Computed values

## potassium monogermanide (No. 142)
r2SCAN's bands fitted to HSE06's (with spin-orbit coupling) results
band gap of the bands used, in HSE06 with spin-orbit coupling: 1.48 eV

## Cu4HfTe4 (I-42m)
DD-RSH-CAM with spin-orbit coupling results
theoretical band gap: 2.2 eV

## inverse Heusler Mn2RuSi
DFT-r2SCAN results
net magnetic moment: 0.5 μB/atom

## (21-31) SrCu3Si2 surface (No. 191)
DFT-r2SCAN results
work function: 3.4 eV